{"formula": "HfZrO4", "sg": "Pc", "case": "Al on Zr's site next to Ga on Hf's site, polar orthorhombic phase, Hf and Zr in alternate (001) planes, charge -1, spin 1/2, about C1 symmetry, nucleus: O with 2 Zr at 2.01 to 2.24 Å and 1 Hf at 2.13 Å, 2.63 Å from the atom with the most spin", "xc": "HSE06 hybrid DFT", "remark": "this charge is never the stable one", "a_iso(¹⁷O) [MHz]": -12.0, "anisotropic ¹⁷O hyperfine coupling constant b (A∥ = a + 2b) [MHz]": -9.75, "eQV_zz/h at the ¹⁷O nucleus [MHz]": 1.63, "asymmetry parameter of the electric-field-gradient (EFG) tensor": 0.42, "site spin magnetisation (Voronoi-cell integration) [electrons]": 0.054, "spin-up minus spin-down s occupation in the atom's PAW sphere [electrons]": 0.002}
{"formula": "amorphous InGaO_x (In/Ga = 1/5)", "case": "O atom (bonded to 1 In and 2 Ga at 1.82 to 2.09 Å), pristine, quenched model 6", "xc": "r2SCAN with semicore states", "remark": "such values missed their lab check; a learned potential made the glass", "¹⁷O NMR quadrupolar coupling parameter C_Q [MHz]": 6.01}
{"formula": "amorphous In-Ga-Zn oxide (In:Ga:Zn = 2:3:1)", "case": "O atom (bonded to 1 In and 2 Ga at 1.85 to 2.25 Å), defect-free, quenched sample 6", "xc": "r2SCAN with semicore states", "remark": "such values missed their lab check; a learned potential made the glass", "¹⁷O NMR quadrupolar coupling parameter C_Q [MHz]": 4.07}
{"formula": "β-gallium oxide", "sg": "C2/m, No. 12", "case": "N substituting for O complexed with Zn substituting for Ga (NO–ZnGa), charge +3, spin 1/2, on the Ga site with 4 O at a mean 1.84 Å and the O site with 3 Ga at a mean 1.91 Å, about Cs symmetry, nucleus: O with 3 Ga at 1.78 to 1.99 Å, 4.22 Å from the atom with the most spin, mean of 2 alike", "xc": "DD-PBE0 on HSE06 geometries", "a_iso(¹⁷O) [MHz]": -2.32, "anisotropic ¹⁷O hyperfine coupling constant b (A∥ = a + 2b) [MHz]": -1.01, "eQV_zz/h at the ¹⁷O nucleus [MHz]": 6.80, "site spin magnetisation (Voronoi-cell integration) [electrons]": 0.005}
{"formula": "4H-SiC", "sg": "P63mc", "case": "Sc on Si's site next to a vacancy of C, 4H polytype, charge -2, spin 1/2, on the hexagonal site of C and the quasi-cubic site of Si, about Cs symmetry, nucleus: Sc with 4 C at 2.18 to 2.95 Å, part of the defect and with the most spin", "xc": "r2SCAN on HSE06 geometries", "remark": "not checked against measurements", "eQV_zz/h at the ⁴⁵Sc nucleus [MHz]": -0.59}
{"formula": "Ta (tantalum)", "sg": "P42/mnm, No. 136", "case": "substitutional Ir (IrTa), lowest-energy inequivalent site", "xc": "RPBE on r2SCAN geometries", "remark": "not checked against measurements", "heat of solution of Ir from bulk iridium [eV]": -1.89}
{"formula": "gas-phase reaction Hf(MeCp)2(CH3)2 + cyclo[OSiH2OSiH2] → Hf(OSiH2OSiH2(cyclo[C(CH3)CHCHCHCH]))(MeCp)(CH3)2", "case": "second reactant: a molecular model of a siloxane ring of two Si; surface modeled: silica", "xc": "ωB97X-D3(BJ)", "ΔS‡(298 K, 1 bar) relative to separated reactants on the singlet surface [J/(mol K)]": -181.9, "ΔE_ZPE (singlet TS minus separated reactants) [kJ/mol]": 1.9}
{"formula": "bilayer of MoSiGeN4 (N-Si-N-Mo-N-Ge-N from the bottom) on MoSi2N4 in AbBcBbA CbBaBbC stacking", "case": "site letters run upward, cations lowercase and anions uppercase, layers constrained to equal in-plane lattice constants", "xc": "rev-vdW-DF2", "remark": "not checked against measurements", "E − E(AbBcBbA BaAcAaB) [meV per unit cell]": 42.45, "van der Waals gap (distance between facing atomic planes) [Å]": 3.128, "Δφ (electrostatic potential in vacuum, above minus below) [mV]": -572.5, "interlayer shear mode (SM) frequency for rigid layers [1/cm]": 8.5, "layer-breathing mode (LBM) frequency for rigid layers [1/cm]": 28.8}
{"formula": "monoclinic HfO2", "sg": "P21/c", "case": "Sn on Hf's site next to interstitial Li, net spin 0 μB at charge +1 and 1 μB at charge 0", "xc": "DD-r2SCAN", "remark": "one charge is never the lowest (negative U); such values missed their lab check", "relaxation energy in charge state +1, from the equilibrium geometry of charge state 0 [eV]": 1.51, "SHR in charge state +1, from the geometry of charge state 0": 30, "effective phonon energy ħΩ in charge state +1, along the +1/0 configuration coordinate [meV]": 46, "effective phonon energy ħΩ in charge state 0, along the +1/0 configuration coordinate [meV]": 40}
{"formula": "HfSiO4", "sg": "I41/amd", "case": "Mn on Hf's site, charge -2, spin 5/2, about D2d symmetry, nucleus: O with 1 Si at 1.63 Å and 2 Hf at 2.07 to 2.33 Å, 4.57 Å from the atom with the most spin, mean of 4 alike", "xc": "r2SCAN on HSE06 geometries", "eQV_zz/h at the ¹⁷O nucleus [MHz]": -2.67, "site spin magnetisation (Voronoi-cell integration) [electrons]": 0.002}
{"formula": "GaAs (gallium arsenide)", "sg": "F-43m, No. 216", "case": "substitutional Sn on the Ga site at the As core of the Lomer edge dislocation, Burgers vector 1/2⟨110⟩, line along ⟨110⟩, glide plane (001), core structure: 5/7 ring, one defect per 16.0 Å of line", "xc": "HSE06 on r2SCAN geometries", "remark": "not checked against measurements; the crystal between the cell's cores is strongly sheared", "ground-state charge of the core-segregated defect, Fermi level 47% of the gap above the valence band edge [e]": 1, "most stable charge state in the bulk with the Fermi level 47% of the way up the gap [e]": 1}
{"formula": "cleavage of the Si–Sb bond between SiF3 and SbH2 by HF2⁻ (aq), cluster model of antimony-doped Si", "case": "3 extra explicit H2O, [etchant] = 1 M, associative pathway", "xc": "r2SCAN-D4/SMD//B3LYP-D4", "remark": "this method missed its lab check", "Gibbs energy of activation at 25 °C taken as the largest increase from the reactants or any preceding minimum [kJ/mol]": 26.7, "lg(k/s⁻¹) per bond from Eyring theory at 25 °C and c(etchant) = 1 mol/L": 8.1}
{"formula": "amorphous-phase InGaZnO4", "case": "In atom (neighbours O at 2.06, 2.18, 2.20, 2.21, 2.27 and 2.32 Å; nearest metal Ga at 3.08 Å; 6.27 Å from the defect) at an O vacancy holding one H (charge 0; as H on metal; the missing O was bonded to 3 In and 1 Zn; nearest metals Zn at 1.8 Å, In at 2.2 Å, In at 2.4 Å, In at 2.4 Å and Ga at 3.7 Å)", "xc": "r2SCAN meta-GGA", "remark": "a learned potential made the glass; it may ionize in a larger cell; this form is never the stable one in HSE06", "s-like net spin within the atom's PAW radius [electrons]": 0.004, "on-site p spin magnetisation within the PAW radius [electrons]": 0.002, "atomic d spin population ρd within the PAW radius [electrons]": 0.001}
{"formula": "bare W(110)", "case": "C atom (bonded to 2 H and C, and to 2 W of the surface) of intact adsorbed C2H4, coverage 0.88 per nm²", "xc": "PBEsol ΔSCF on r2SCAN+rVV10 geometries", "remark": "not checked against measurements", "EB(C 1s) + Φ(adsorbate-free surface) − EB(C 1s, C bonded to 2 H and C in C2H4 gas) [eV]": -1.77}
{"formula": "hexagonal germanium dioxide", "case": "N substituting for O complexed with N substituting for O (NO–NO), charge -1, spin 1/2, about C1 symmetry, nucleus: Ge with 3 O at 1.74 to 1.77 Å and 1 N at 1.81 Å, 1.81 Å from the atom with the most spin", "xc": "HSE06 hybrid DFT", "remark": "this charge is never the stable one; the isotropic part lacks core polarization", "a_iso(⁷³Ge) [MHz]": 22.2, "b(⁷³Ge) (hyperfine tensor with A∥ = a + 2b) [MHz]": 0.56}
{"formula": "single Hf atom on free-standing monolayer 1H-MoSe2 with one Se of the top layer substituted by O", "xc": "RPBE on r2SCAN+rVV10 geometries", "remark": "the same calculation in r2SCAN+rVV10 missed its lab check; the highest hop lies on one face, not in the crossing", "ETS (through-sheet penetration, free atom = 0) [eV]": -1.80, "transition-state energy for passing through the sheet, relative to an adatom on the pristine sheet [eV]": -0.33}